With DFT-PBE, we obtain for ordered ZnSe$_{0.5}$Te$_{0.5}$ (P3m1, no. 156) a bulk modulus of 48 GPa.
Calculations on Ga$_{4}$YLi (P$\bar{6}$m2, no. 187) with DFT-PBEsol (remark: doubtful: it includes the strain energy of another functional's geometry) yield an energy of formation of -0.53 eV/atom.
With DFT-PBE, we obtain for PtIrSi$_{2}$ (Pmn2$_{1}$, no. 31) (remark: doubtful: the average over energy may be far from the value at the Fermi level itself, and can even change the other way) a density of states within about 0.4 eV of the Fermi level of 0.154 states/eV per atom.
In experiments on Mg0.5Zn0.5O (alloy), the band gap is 4.5 eV (film, metastable solid solution). With DFT-PBEsol, we obtain for ordered Mg$_{0.5}$Zn$_{0.5}$O (P3m1, no. 156) (under +2% of biaxial strain in the (0001) plane) a computed widest gap near the Fermi level of 1.693 eV and a computed gap between filled and empty levels of 1.693 eV.
With DFT-PBE, we obtain for substitutional Zn on the In site in InAgAu$_{3}$ (P3m1, no. 156) (1 in 6) a lattice constant a of 4.586 Å, a lattice constant c of 5.717 Å, a mean distance from the doped site to its 11 nearest neighbours of 3.037 Å and a change in volume per atom of -0.977 %.
With rev-vdW-DF2, we obtain for I substituting for Se (site 5 of 7) in Al8Se7S (Pm) (1 in 14) (remark: doubtful: the moment doesn't fit the electron count, so bands are partly filled on this k-mesh) a net spin moment of the cell of 0.778 μB and a largest spin moment on one atom of 0.039 μB.
Calculations on an AlGa$_{2}$PAs$_{2}$(11$\bar{2}$0) slab (P3m1, no. 156) (4.0 Å film) with DFT-PBEsol yield a surface energy of 0.63 J/m2.
With DFT-PBEsol, we obtain for a Ru$_{2}$VTa(110) slab (P4/mmm, no. 123) (8.3 Å film) a density of states within about 0.2 eV of the Fermi level of 1.091 states/eV per atom.
As measured, the (001) surface of KCl (Fm-3m) has a surface energy of 0.11 J/m² ((001) face, extrapolated to 0 K, cleavage or contact angle). With DFT-PBEsol, we obtain for a potassium chloride(001) slab (12.4 Å film) a surface energy of 0.13 J/m2.
Calculations on a 2D sheet of ordered Sb$_{2}$Se$_{1.5}$Te$_{1.5}$ (C2/m, no. 12) (2 layers) with PBE+D3 (remark: doubtful: the gap is so narrow that the bands may be inverted) yield a mean electron mass of 0.10 m_e.
Calculations on substitutional B on the C site in TaHfC$_{2}$ (R$\bar{3}$m, no. 166) (1 in 14) with r²SCAN+D3(BJ)-ATM yield a density of states within about 0.4 eV of the Fermi level of 0.252 states/eV per atom.
With PBE+rVV10L, we obtain for substitutional C on the Ge site in GeSi$_{2}$ (P$\bar{3}$m1, no. 164) (1 in 8) a computed gap between filled and empty levels of 0.123 eV.